Relaxed structures from a DFT study of these cases:
- H2 adsorbed on amorphous WO3 with 4.1 OH per nm² (a model of tungsten's native oxide), carrying the product of O-H* + RuCp2 → O-Ru(C5H5)* + CpH
- the reaction Ru(C5H5)* + H2 → RuH* + CpH on amorphous WO3 with 4.1 OH per nm² (a model of tungsten's native oxide), carrying the product of O-H* + RuCp2 → O-Ru(C5H5)* + CpH
- the reaction Ru(C5H5)* + H2 → RuH(C5H5)* + H* (with that H on an atom that held the fragment) on amorphous WO3 with 4.1 OH per nm² (a model of tungsten's native oxide), carrying the product of O-H* + RuCp2 → O-Ru(C5H5)* + CpH

They can include metastable forms and reference structures, such as a clean host or a free molecule. Learned potentials proposed many of the starting structures, and made any amorphous part.

A slab (C5H12O75RuW24), relaxed in r2SCAN+rVV10 with the first 41 atoms held:
117
Lattice="13 0 0 -6.5 11.2583 0 0 0 27.5" pbc="T T F"
O 9.265 6.312 6
O 4.03 7.802 6.834
O 5.082 1.396 6.901
O 6.802 7.093 6.996
W 8.525 6.497 7.505
O 9.619 2.319 7.848
W 5.19 7.299 7.954
O -4.59 11.031 8.09
O 8.461 4.839 8.161
O -3.351 7.589 8.39
W 5.209 1.922 8.495
O -0.436 8.037 8.542
O 4.078 3.421 8.591
O 6.772 2.964 8.651
O 0 2.267 8.779
O 4.562 5.848 8.786
O 1.914 5.646 9.039
W 8.707 3.062 9.056
O 5.324 8.605 9.173
O 6.236 0.538 9.312
O -2.498 9.728 9.434
O 3.776 1.086 9.534
O 7.17 6.813 9.628
W -1.751 8.041 9.59
W 3.144 4.679 9.686
W -3.952 10.958 9.659
O -5.116 9.355 10.006
O -2.032 6.262 10.066
O 8.383 1.628 10.191
O 9.856 3.882 10.182
O 2.038 3.284 10.321
W 0.402 2.379 10.408
O 1.269 0.734 10.642
O -0.513 4.042 10.75
W 6.707 8.163 10.662
W 7.045 0.512 11.014
O 11.819 1.503 11.228
O 2.555 7.682 11.188
O 1.342 10.29 11.179
O 3.686 5.254 11.292
O -0.996 8.367 11.286
O 5.695 9.84 11.342
W -1.922 4.94 11.441
O 5.277 7.294 11.638
O 5.378 0.175 11.752
O -3.504 10.387 11.788
O 9.239 5.724 12.045
O 7.745 7.872 12.209
W 5.134 11.245 12.242
O -1.004 6.118 12.433
W 3.584 7.026 12.352
O 7.237 1.672 12.519
O 3.256 1.684 12.631
O 10.659 3.738 12.786
O 3.478 10.928 12.754
W 3.887 0.137 12.945
O 0.619 2.829 12.892
W -0.706 8.168 13.173
O 1.005 8.708 13.345
W 8.755 6.808 13.37
O -2.714 7.694 13.427
O 2.392 5.983 13.494
O 3.603 8.401 13.591
O -1.378 9.695 13.683
O 6.162 11.24 13.671
O 4.682 5.774 14.103
O 7.268 5.872 14.102
O 5.304 0.924 14.262
W 6.816 1.855 14.342
O 8.633 2.903 14.328
O 6.115 3.463 14.442
W 2.424 9.808 14.356
O 7.952 0.058 14.452
O -3.719 10.921 14.523
W 0.71 3.273 14.562
O 10.975 1.78 14.652
O 2.629 3.461 14.695
W 10.165 3.7 14.682
O 9.709 5.456 14.651
O -0.87 4.14 14.807
O -0.539 7.111 14.795
H -1.304 6.519 14.893
O 8.188 8.215 14.859
W 3.134 5.214 15.066
O 4 10.466 15.34
O 0.444 1.81 15.525
W 6.128 5.407 15.491
H 0.593 5.838 15.463
O 1.193 5.07 15.629
W -4.647 9.817 15.622
W 11.763 0.492 15.666
O 1.849 9.012 15.816
O 6.732 10.503 16.14
O 7.168 1.806 16.249
O 4.474 4.595 16.188
O 2.999 6.747 16.265
O 5.943 6.892 16.324
O 10.188 3.494 16.539
H 3.893 7.085 16.479
H 7.734 1.104 16.587
H 7.373 3.521 16.664
O 7.226 4.498 16.662
H 10.582 2.744 17.029
O -3.71 9.601 17.025
O 11.327 1.08 17.221
H -0.997 6.407 17.405
Ru 1.64 7.938 17.415
H -1.018 9.096 17.628
C -0.349 7 18.032
H 2.982 8.585 17.994
C -0.35 8.422 18.146
C 0.703 6.504 18.85
H 1.003 5.47 18.931
C 0.652 8.799 19.098
C 1.3 7.591 19.538
H 0.854 9.798 19.451
H 2.107 7.523 20.249

A slab (C5H12O75RuW24), relaxed in r2SCAN+rVV10 with the first 41 atoms held:
117
Lattice="13 0 0 -6.5 11.2583 0 0 0 27.5" pbc="T T F"
O 9.265 6.312 6
O 4.03 7.802 6.834
O 5.082 1.396 6.901
O 6.802 7.093 6.996
W 8.525 6.497 7.505
O 9.619 2.319 7.848
W 5.19 7.299 7.954
O -4.59 11.031 8.09
O 8.461 4.839 8.161
O -3.351 7.589 8.39
W 5.209 1.922 8.495
O -0.436 8.037 8.542
O 4.078 3.421 8.591
O 6.772 2.964 8.651
O 0 2.267 8.779
O 4.562 5.848 8.786
O 1.914 5.646 9.039
W 8.707 3.062 9.056
O 5.324 8.605 9.173
O 6.236 0.538 9.312
O -2.498 9.728 9.434
O 3.776 1.086 9.534
O 7.17 6.813 9.628
W -1.751 8.041 9.59
W 3.144 4.679 9.686
W -3.952 10.958 9.659
O -5.116 9.355 10.006
O -2.032 6.262 10.066
O 8.383 1.628 10.191
O 9.856 3.882 10.182
O 2.038 3.284 10.321
W 0.402 2.379 10.408
O 1.269 0.734 10.642
O -0.513 4.042 10.75
W 6.707 8.163 10.662
W 7.045 0.512 11.014
O 11.819 1.503 11.228
O 2.555 7.682 11.188
O 1.342 10.29 11.179
O 3.686 5.254 11.292
O -0.996 8.367 11.286
O 5.685 9.857 11.285
W -1.925 4.942 11.445
O 5.28 7.328 11.654
O 5.399 0.135 11.764
O -3.486 10.373 11.781
O 9.248 5.711 12.042
O 7.783 7.883 12.19
W 5.133 11.236 12.221
O -0.996 6.111 12.441
W 3.556 7.037 12.389
O 7.225 1.719 12.49
O 3.267 1.667 12.565
O 3.471 10.969 12.714
O 0.561 2.642 12.777
O 10.664 3.727 12.774
W 3.889 0.136 12.943
W -0.687 8.181 13.158
O 0.992 8.817 13.276
O 2.284 6.065 13.432
W 8.756 6.804 13.367
O -2.679 7.642 13.447
O 3.556 8.479 13.577
O -1.406 9.665 13.728
O 6.133 11.139 13.669
O 4.588 5.913 14.103
O 7.253 5.912 14.079
O 5.305 0.949 14.226
W 6.794 1.928 14.311
O 2.547 3.589 14.274
O 7.978 0.12 14.397
O 8.684 2.892 14.391
W 0.745 3.137 14.444
O 6.087 3.519 14.376
W 2.412 9.855 14.378
O -3.736 10.952 14.512
O 11.077 1.804 14.633
O 9.713 5.429 14.648
W 10.22 3.708 14.677
O -0.728 4.2 14.69
H -0.683 6.221 14.767
O -0.364 7.142 14.782
O 8.238 8.228 14.841
W 2.948 5.311 15.092
O 0.546 1.665 15.438
O 3.958 10.514 15.357
W 6 5.565 15.45
W -4.644 9.824 15.61
W 11.813 0.485 15.65
O 1.661 9.085 15.747
O 2.338 6.68 16.012
O 1.381 4.412 16.07
O 6.71 10.438 16.142
O 7.085 1.839 16.219
O 4.344 4.784 16.191
O 6.035 7.058 16.254
O 10.37 3.549 16.533
H 0.789 5.041 16.523
H 7.656 1.15 16.57
O 7.043 4.585 16.64
H 7.132 3.609 16.65
Ru 0.663 7.626 16.736
H 10.725 2.77 17.008
O -3.7 9.621 17.011
H -2.156 7.24 17.13
O 11.416 1.092 17.207
C -1.246 7.408 17.689
H 3.627 8.629 17.752
H -1.174 9.632 17.78
C -0.713 8.685 18.013
H -0.55 5.323 18.146
C -0.355 6.386 18.159
H 3.979 8.95 18.323
C 0.543 8.466 18.676
C 0.767 7.056 18.764
H 1.226 9.229 19.016
H 1.635 6.58 19.195

A slab (C5H12O75RuW24), relaxed in r2SCAN+rVV10 with the first 41 atoms held:
117
Lattice="13 0 0 -6.5 11.2583 0 0 0 27.5" pbc="T T F"
O 9.265 6.312 6
O 4.03 7.802 6.834
O 5.082 1.396 6.901
O 6.802 7.093 6.996
W 8.525 6.497 7.505
O 9.619 2.319 7.848
W 5.19 7.299 7.954
O -4.59 11.031 8.09
O 8.461 4.839 8.161
O -3.351 7.589 8.39
W 5.209 1.922 8.495
O -0.436 8.037 8.542
O 4.078 3.421 8.591
O 6.772 2.964 8.651
O 0 2.267 8.779
O 4.562 5.848 8.786
O 1.914 5.646 9.039
W 8.707 3.062 9.056
O 5.324 8.605 9.173
O 6.236 0.538 9.312
O -2.498 9.728 9.434
O 3.776 1.086 9.534
O 7.17 6.813 9.628
W -1.751 8.041 9.59
W 3.144 4.679 9.686
W -3.952 10.958 9.659
O -5.116 9.355 10.006
O -2.032 6.262 10.066
O 8.383 1.628 10.191
O 9.856 3.882 10.182
O 2.038 3.284 10.321
W 0.402 2.379 10.408
O 1.269 0.734 10.642
O -0.513 4.042 10.75
W 6.707 8.163 10.662
W 7.045 0.512 11.014
O 11.819 1.503 11.228
O 2.555 7.682 11.188
O 1.342 10.29 11.179
O 3.686 5.254 11.292
O -0.996 8.367 11.286
O 5.684 9.857 11.285
W -1.924 4.944 11.444
O 5.281 7.327 11.653
O 5.399 0.138 11.767
O -3.486 10.372 11.786
O 9.25 5.715 12.04
O 7.783 7.884 12.188
W 5.128 11.236 12.219
O -0.997 6.113 12.444
W 3.557 7.037 12.388
O 7.227 1.724 12.486
O 3.264 1.663 12.57
O 3.466 10.966 12.712
O 0.558 2.641 12.775
O 10.664 3.728 12.772
W 3.888 0.134 12.949
W -0.688 8.179 13.165
O 0.996 8.81 13.277
O 2.289 6.057 13.426
W 8.757 6.806 13.365
O -2.681 7.65 13.447
O 3.559 8.476 13.579
O -1.397 9.668 13.729
O 6.127 11.142 13.668
O 4.597 5.905 14.095
O 7.257 5.912 14.078
O 5.307 0.955 14.227
W 6.798 1.932 14.305
O 2.548 3.578 14.27
O 7.969 0.113 14.389
O 8.684 2.898 14.385
W 0.745 3.134 14.441
O 6.093 3.523 14.373
W 2.402 9.849 14.373
O -3.732 10.949 14.524
O 11.069 1.81 14.624
O 9.716 5.435 14.643
W 10.221 3.713 14.672
O -0.725 4.201 14.69
H -0.69 6.235 14.785
O -0.372 7.156 14.801
O 8.221 8.234 14.83
W 2.963 5.301 15.081
O 0.538 1.665 15.437
W 6.006 5.559 15.449
O 3.945 10.52 15.357
W 11.796 0.491 15.648
W -4.673 9.828 15.603
O 1.661 9.084 15.751
O 2.376 6.681 15.996
O 1.388 4.415 16.062
O 6.678 10.436 16.131
O 7.1 1.843 16.213
O 4.356 4.764 16.181
O 6.029 7.051 16.255
O 10.368 3.559 16.53
H 0.806 5.047 16.518
H 7.683 1.16 16.561
H 7.153 3.611 16.644
O 7.057 4.586 16.637
Ru 0.731 7.618 16.774
H 5.111 0.459 16.993
H 10.729 2.784 17.008
O -3.772 9.618 17.03
O 11.402 1.105 17.202
H 4.627 0.08 17.413
H -1.664 6.141 17.467
H -1.811 8.839 17.526
C -0.924 6.806 17.892
C -0.996 8.241 17.9
C 0.298 6.403 18.497
C 0.206 8.714 18.498
H 0.483 9.752 18.607
H 0.627 5.386 18.66
C 1.028 7.589 18.858
H 1.993 7.625 19.339

A slab (C5H10O75RuW24), relaxed in r2SCAN+rVV10 with the first 41 atoms held:
115
Lattice="13 0 0 -6.5 11.2583 0 0 0 27.5" pbc="T T F"
O 9.265 6.312 6
O 4.03 7.802 6.834
O 5.082 1.396 6.901
O 6.802 7.093 6.996
W 8.525 6.497 7.505
O 9.619 2.319 7.848
W 5.19 7.299 7.954
O -4.59 11.031 8.09
O 8.461 4.839 8.161
O -3.351 7.589 8.39
W 5.209 1.922 8.495
O -0.436 8.037 8.542
O 4.078 3.421 8.591
O 6.772 2.964 8.651
O 0 2.267 8.779
O 4.562 5.848 8.786
O 1.914 5.646 9.039
W 8.707 3.062 9.056
O 5.324 8.605 9.173
O 6.236 0.538 9.312
O -2.498 9.728 9.434
O 3.776 1.086 9.534
O 7.17 6.813 9.628
W -1.751 8.041 9.59
W 3.144 4.679 9.686
W -3.952 10.958 9.659
O -5.116 9.355 10.006
O -2.032 6.262 10.066
O 8.383 1.628 10.191
O 9.856 3.882 10.182
O 2.038 3.284 10.321
W 0.402 2.379 10.408
O 1.269 0.734 10.642
O -0.513 4.042 10.75
W 6.707 8.163 10.662
W 7.045 0.512 11.014
O 11.819 1.503 11.228
O 2.555 7.682 11.188
O 1.342 10.29 11.179
O 3.686 5.254 11.292
O -0.996 8.367 11.286
O 5.686 9.857 11.286
W -1.925 4.942 11.445
O 5.28 7.329 11.655
O 5.399 0.133 11.764
O -3.487 10.373 11.781
O 9.247 5.711 12.042
O 7.783 7.883 12.19
W 5.133 11.236 12.222
O -0.996 6.111 12.44
W 3.555 7.037 12.39
O 7.224 1.719 12.49
O 3.267 1.667 12.562
O 3.471 10.968 12.716
O 0.56 2.643 12.776
O 10.663 3.726 12.774
W 3.888 0.136 12.942
W -0.687 8.181 13.158
O 0.992 8.818 13.277
O 2.284 6.063 13.43
W 8.756 6.804 13.367
O -2.679 7.642 13.446
O 3.554 8.478 13.58
O -1.405 9.664 13.731
O 6.132 11.138 13.671
O 4.588 5.911 14.101
O 7.252 5.913 14.08
O 5.304 0.949 14.226
W 6.793 1.928 14.311
O 2.548 3.587 14.273
O 7.976 0.118 14.398
O 8.684 2.891 14.391
W 0.746 3.136 14.443
O 6.089 3.52 14.379
W 2.407 9.852 14.382
O -3.737 10.953 14.511
O 11.077 1.804 14.631
O 9.712 5.429 14.646
W 10.22 3.708 14.676
O -0.727 4.201 14.69
H -0.675 6.213 14.759
O -0.363 7.137 14.778
O 8.239 8.229 14.842
W 2.949 5.31 15.09
O 0.546 1.664 15.437
O 3.955 10.513 15.363
W 5.999 5.567 15.45
W -4.645 9.826 15.609
W 11.811 0.484 15.65
O 1.656 9.087 15.753
O 2.339 6.681 16.006
O 1.381 4.412 16.068
O 6.708 10.439 16.144
O 7.084 1.839 16.219
O 4.344 4.785 16.192
O 6.031 7.06 16.253
O 10.371 3.549 16.533
H 0.786 5.041 16.518
H 7.655 1.149 16.571
H 7.136 3.614 16.649
O 7.044 4.59 16.641
Ru 0.659 7.619 16.732
H 10.726 2.769 17.006
O -3.698 9.624 17.009
H -2.175 7.355 17.097
O 11.418 1.099 17.205
C -1.261 7.456 17.665
H -1.08 9.667 17.841
H -0.668 5.323 18.041
C -0.67 8.69 18.043
C -0.423 6.374 18.101
C 0.721 6.965 18.742
C 0.569 8.386 18.708
H 1.28 9.102 19.091
H 1.564 6.431 19.157

A slab (C5H12O75RuW24), relaxed in r2SCAN+rVV10 with the first 41 atoms held:
117
Lattice="13 0 0 -6.5 11.2583 0 0 0 27.5" pbc="T T F"
O 9.265 6.312 6
O 4.03 7.802 6.834
O 5.082 1.396 6.901
O 6.802 7.093 6.996
W 8.525 6.497 7.505
O 9.619 2.319 7.848
W 5.19 7.299 7.954
O -4.59 11.031 8.09
O 8.461 4.839 8.161
O -3.351 7.589 8.39
W 5.209 1.922 8.495
O -0.436 8.037 8.542
O 4.078 3.421 8.591
O 6.772 2.964 8.651
O 0 2.267 8.779
O 4.562 5.848 8.786
O 1.914 5.646 9.039
W 8.707 3.062 9.056
O 5.324 8.605 9.173
O 6.236 0.538 9.312
O -2.498 9.728 9.434
O 3.776 1.086 9.534
O 7.17 6.813 9.628
W -1.751 8.041 9.59
W 3.144 4.679 9.686
W -3.952 10.958 9.659
O -5.116 9.355 10.006
O -2.032 6.262 10.066
O 8.383 1.628 10.191
O 9.856 3.882 10.182
O 2.038 3.284 10.321
W 0.402 2.379 10.408
O 1.269 0.734 10.642
O -0.513 4.042 10.75
W 6.707 8.163 10.662
W 7.045 0.512 11.014
O 11.819 1.503 11.228
O 2.555 7.682 11.188
O 1.342 10.29 11.179
O 3.686 5.254 11.292
O -0.996 8.367 11.286
O 5.686 9.857 11.286
W -1.926 4.942 11.445
O 5.28 7.328 11.654
O 5.399 0.134 11.764
O -3.487 10.372 11.781
O 9.248 5.711 12.042
O 7.783 7.882 12.19
W 5.134 11.237 12.222
O -0.997 6.111 12.441
W 3.555 7.037 12.39
O 7.224 1.72 12.49
O 3.267 1.666 12.565
O 3.472 10.97 12.714
O 0.561 2.641 12.777
O 10.663 3.726 12.774
W 3.888 0.134 12.943
W -0.687 8.181 13.159
O 0.992 8.817 13.275
O 2.284 6.065 13.431
W 8.756 6.804 13.367
O -2.68 7.643 13.446
O 3.556 8.479 13.578
O -1.405 9.664 13.73
O 6.133 11.14 13.671
O 4.588 5.911 14.101
O 7.253 5.911 14.079
O 5.304 0.949 14.227
W 6.793 1.929 14.311
O 2.547 3.589 14.274
O 7.976 0.119 14.396
O 8.684 2.892 14.391
W 0.745 3.137 14.444
O 6.088 3.52 14.378
W 2.41 9.855 14.378
O -3.736 10.95 14.513
O 11.077 1.805 14.633
O 9.713 5.43 14.647
W 10.22 3.708 14.677
O -0.727 4.202 14.689
H -0.679 6.218 14.764
O -0.364 7.14 14.781
O 8.235 8.228 14.84
W 2.95 5.311 15.091
O 0.545 1.667 15.439
W 6 5.566 15.449
O 3.957 10.514 15.357
W -4.646 9.824 15.61
W 11.811 0.485 15.651
O 1.659 9.085 15.747
O 2.343 6.683 16.01
O 1.381 4.415 16.068
O 6.708 10.44 16.144
O 7.084 1.841 16.219
O 4.345 4.783 16.191
O 6.032 7.06 16.251
O 10.37 3.55 16.533
H 0.79 5.043 16.524
H 7.656 1.153 16.574
H 7.134 3.612 16.649
O 7.044 4.588 16.641
Ru 0.666 7.628 16.733
H 10.725 2.771 17.008
O -3.702 9.618 17.01
H -2.149 7.234 17.132
O 11.414 1.094 17.207
C -1.24 7.407 17.69
H 3.76 8.59 17.732
H -1.173 9.632 17.772
C -0.711 8.687 18.009
H -0.536 5.325 18.149
C -0.345 6.389 18.161
H 4.089 8.948 18.296
C 0.548 8.473 18.67
C 0.776 7.064 18.763
H 1.232 9.239 19.003
H 1.649 6.594 19.192

A slab (C5H12O75RuW24), relaxed in r2SCAN+rVV10 with the first 41 atoms held:
117
Lattice="13 0 0 -6.5 11.2583 0 0 0 27.5" pbc="T T F"
O 9.265 6.312 6
O 4.03 7.802 6.834
O 5.082 1.396 6.901
O 6.802 7.093 6.996
W 8.525 6.497 7.505
O 9.619 2.319 7.848
W 5.19 7.299 7.954
O -4.59 11.031 8.09
O 8.461 4.839 8.161
O -3.351 7.589 8.39
W 5.209 1.922 8.495
O -0.436 8.037 8.542
O 4.078 3.421 8.591
O 6.772 2.964 8.651
O 0 2.267 8.779
O 4.562 5.848 8.786
O 1.914 5.646 9.039
W 8.707 3.062 9.056
O 5.324 8.605 9.173
O 6.236 0.538 9.312
O -2.498 9.728 9.434
O 3.776 1.086 9.534
O 7.17 6.813 9.628
W -1.751 8.041 9.59
W 3.144 4.679 9.686
W -3.952 10.958 9.659
O -5.116 9.355 10.006
O -2.032 6.262 10.066
O 8.383 1.628 10.191
O 9.856 3.882 10.182
O 2.038 3.284 10.321
W 0.402 2.379 10.408
O 1.269 0.734 10.642
O -0.513 4.042 10.75
W 6.707 8.163 10.662
W 7.045 0.512 11.014
O 11.819 1.503 11.228
O 2.555 7.682 11.188
O 1.342 10.29 11.179
O 3.686 5.254 11.292
O -0.996 8.367 11.286
O 5.685 9.857 11.285
W -1.925 4.942 11.445
O 5.28 7.328 11.655
O 5.399 0.134 11.764
O -3.487 10.372 11.781
O 9.249 5.712 12.042
O 7.783 7.883 12.191
W 5.133 11.236 12.222
O -0.996 6.111 12.44
W 3.555 7.037 12.389
O 7.226 1.717 12.491
O 3.267 1.665 12.567
O 3.471 10.97 12.717
O 0.561 2.641 12.773
O 10.663 3.727 12.774
W 3.889 0.134 12.944
W -0.685 8.181 13.159
O 0.994 8.819 13.278
O 2.283 6.066 13.431
W 8.757 6.805 13.367
O -2.678 7.643 13.447
O 3.558 8.479 13.579
O -1.404 9.664 13.73
O 6.134 11.139 13.669
O 4.587 5.908 14.098
O 7.253 5.911 14.078
O 5.306 0.947 14.227
W 6.794 1.927 14.312
O 2.547 3.589 14.267
O 7.978 0.118 14.402
O 8.686 2.891 14.394
W 0.746 3.136 14.44
O 6.089 3.518 14.376
W 2.413 9.854 14.382
O -3.734 10.948 14.514
O 11.079 1.806 14.631
O 9.713 5.43 14.647
W 10.221 3.709 14.676
O -0.725 4.201 14.688
H -0.677 6.217 14.763
O -0.361 7.14 14.78
O 8.238 8.226 14.843
W 2.949 5.309 15.089
O 0.55 1.664 15.433
W 5.998 5.564 15.445
O 3.959 10.516 15.363
W 11.816 0.487 15.649
W -4.644 9.822 15.612
O 1.664 9.083 15.751
O 2.342 6.678 16.01
O 1.384 4.409 16.068
O 6.71 10.439 16.142
O 7.084 1.842 16.221
O 4.345 4.78 16.188
O 6.027 7.058 16.246
O 10.373 3.554 16.533
H 0.791 5.036 16.523
H 7.658 1.156 16.576
H 7.132 3.61 16.646
O 7.044 4.587 16.638
Ru 0.668 7.623 16.735
H 10.731 2.776 17.008
O -3.702 9.619 17.015
H -2.158 7.309 17.1
O 11.427 1.105 17.204
C -1.249 7.438 17.669
H -1.113 9.655 17.811
H 8.423 6.376 17.952
C -0.683 8.69 18.028
H -0.618 5.323 18.083
C -0.392 6.38 18.123
H 8.561 7.089 18.115
C 0.561 8.42 18.695
C 0.742 7.003 18.753
H 1.258 9.156 19.066
H 1.594 6.492 19.178

A slab (C5H10O75RuW24), relaxed in r2SCAN+rVV10 with the first 41 atoms held:
115
Lattice="13 0 0 -6.5 11.2583 0 0 0 27.5" pbc="T T F"
O 9.265 6.312 6
O 4.03 7.802 6.834
O 5.082 1.396 6.901
O 6.802 7.093 6.996
W 8.525 6.497 7.505
O 9.619 2.319 7.848
W 5.19 7.299 7.954
O -4.59 11.031 8.09
O 8.461 4.839 8.161
O -3.351 7.589 8.39
W 5.209 1.922 8.495
O -0.436 8.037 8.542
O 4.078 3.421 8.591
O 6.772 2.964 8.651
O 0 2.267 8.779
O 4.562 5.848 8.786
O 1.914 5.646 9.039
W 8.707 3.062 9.056
O 5.324 8.605 9.173
O 6.236 0.538 9.312
O -2.498 9.728 9.434
O 3.776 1.086 9.534
O 7.17 6.813 9.628
W -1.751 8.041 9.59
W 3.144 4.679 9.686
W -3.952 10.958 9.659
O -5.116 9.355 10.006
O -2.032 6.262 10.066
O 8.383 1.628 10.191
O 9.856 3.882 10.182
O 2.038 3.284 10.321
W 0.402 2.379 10.408
O 1.269 0.734 10.642
O -0.513 4.042 10.75
W 6.707 8.163 10.662
W 7.045 0.512 11.014
O 11.819 1.503 11.228
O 2.555 7.682 11.188
O 1.342 10.29 11.179
O 3.686 5.254 11.292
O -0.996 8.367 11.286
O 5.686 9.857 11.286
W -1.925 4.942 11.445
O 5.28 7.328 11.655
O 5.399 0.134 11.764
O -3.487 10.372 11.781
O 9.248 5.711 12.041
O 7.783 7.882 12.19
W 5.134 11.236 12.222
O -0.997 6.111 12.441
W 3.555 7.037 12.389
O 7.224 1.72 12.49
O 3.267 1.666 12.564
O 3.472 10.97 12.715
O 0.561 2.641 12.776
O 10.663 3.726 12.774
W 3.888 0.135 12.943
W -0.687 8.18 13.159
O 0.992 8.817 13.276
O 2.284 6.065 13.431
W 8.756 6.803 13.367
O -2.68 7.642 13.447
O 3.556 8.479 13.578
O -1.405 9.664 13.729
O 6.133 11.139 13.671
O 4.588 5.912 14.102
O 7.252 5.911 14.08
O 5.304 0.948 14.227
W 6.793 1.928 14.311
O 2.547 3.589 14.271
O 7.977 0.118 14.397
O 8.685 2.891 14.392
W 0.746 3.136 14.442
O 6.088 3.519 14.378
W 2.411 9.854 14.379
O -3.736 10.951 14.512
O 11.078 1.805 14.632
O 9.713 5.429 14.646
W 10.22 3.708 14.676
O -0.726 4.201 14.689
H -0.679 6.218 14.764
O -0.365 7.141 14.782
O 8.235 8.229 14.839
W 2.949 5.311 15.091
O 0.546 1.665 15.437
O 3.957 10.514 15.361
W 5.999 5.565 15.45
W -4.645 9.824 15.609
W 11.812 0.485 15.651
O 1.66 9.085 15.748
O 2.34 6.68 16.01
O 1.382 4.411 16.069
O 6.709 10.44 16.144
O 7.085 1.84 16.219
O 4.344 4.783 16.191
O 6.033 7.058 16.254
O 10.371 3.551 16.532
H 0.791 5.039 16.525
H 7.66 1.153 16.571
H 7.135 3.61 16.648
O 7.044 4.587 16.64
Ru 0.665 7.626 16.734
H 10.727 2.773 17.008
O -3.701 9.618 17.009
H -2.151 7.243 17.129
O 11.417 1.097 17.206
C -1.241 7.41 17.688
H -1.167 9.634 17.78
C -0.708 8.686 18.013
H -0.547 5.324 18.144
C -0.352 6.387 18.158
C 0.548 8.465 18.675
C 0.771 7.055 18.763
H 1.231 9.229 19.017
H 1.639 6.579 19.194

A slab (H6O75RuW24), relaxed in r2SCAN+rVV10 with the first 41 atoms held:
106
Lattice="13 0 0 -6.5 11.2583 0 0 0 27.5" pbc="T T F"
O 9.265 6.312 6
O 4.03 7.802 6.834
O 5.082 1.396 6.901
O 6.802 7.093 6.996
W 8.525 6.497 7.505
O 9.619 2.319 7.848
W 5.19 7.299 7.954
O -4.59 11.031 8.09
O 8.461 4.839 8.161
O -3.351 7.589 8.39
W 5.209 1.922 8.495
O -0.436 8.037 8.542
O 4.078 3.421 8.591
O 6.772 2.964 8.651
O 0 2.267 8.779
O 4.562 5.848 8.786
O 1.914 5.646 9.039
W 8.707 3.062 9.056
O 5.324 8.605 9.173
O 6.236 0.538 9.312
O -2.498 9.728 9.434
O 3.776 1.086 9.534
O 7.17 6.813 9.628
W -1.751 8.041 9.59
W 3.144 4.679 9.686
W -3.952 10.958 9.659
O -5.116 9.355 10.006
O -2.032 6.262 10.066
O 8.383 1.628 10.191
O 9.856 3.882 10.182
O 2.038 3.284 10.321
W 0.402 2.379 10.408
O 1.269 0.734 10.642
O -0.513 4.042 10.75
W 6.707 8.163 10.662
W 7.045 0.512 11.014
O 11.819 1.503 11.228
O 2.555 7.682 11.188
O 1.342 10.29 11.179
O 3.686 5.254 11.292
O -0.996 8.367 11.286
O 5.673 9.86 11.275
W -1.923 4.947 11.444
O 5.278 7.328 11.651
O 5.398 0.137 11.765
O -3.485 10.371 11.78
O 9.247 5.699 12.034
O 7.774 7.875 12.189
W 5.131 11.238 12.215
O -0.99 6.112 12.439
W 3.558 7.043 12.392
O 7.23 1.716 12.491
O 3.256 1.659 12.579
O 0.561 2.622 12.747
O 3.459 10.979 12.719
O 10.682 3.724 12.774
W 3.888 0.129 12.946
W -0.682 8.185 13.164
O 1.002 8.813 13.292
W 8.762 6.799 13.359
O -2.692 7.666 13.388
O 2.277 6.124 13.48
O 3.59 8.501 13.56
O 6.15 11.14 13.644
O -1.391 9.67 13.737
O 4.576 5.915 14.111
O 7.253 5.908 14.074
O 5.304 0.954 14.226
O 2.539 3.646 14.186
W 6.792 1.93 14.312
W 2.458 9.903 14.331
O 7.983 0.141 14.409
O 8.695 2.896 14.396
W 0.76 3.124 14.407
O 6.097 3.526 14.364
O -3.718 10.93 14.516
O 11.126 1.831 14.616
O 9.735 5.432 14.623
W 10.232 3.702 14.668
O -0.67 4.218 14.683
H -0.711 6.201 14.733
O -0.467 7.144 14.807
O 8.256 8.207 14.844
W 2.953 5.297 15.101
O 3.992 10.554 15.34
O 0.592 1.647 15.404
W 6.012 5.563 15.448
W 11.855 0.502 15.646
W -4.627 9.803 15.616
O 1.718 9.102 15.726
O 1.483 4.27 16.12
O 2.339 6.642 16.09
O 6.725 10.436 16.132
O 7.074 1.86 16.22
O 4.359 4.76 16.179
O 6.033 7.057 16.248
O 10.404 3.56 16.518
H 7.619 1.167 16.605
O 7.049 4.587 16.64
Ru 0.854 7.73 16.597
H 7.128 3.609 16.659
H 0.914 4.713 16.757
H 10.764 2.791 17.007
O -3.688 9.603 17.016
O 11.46 1.128 17.193
H 1.519 7.996 17.989
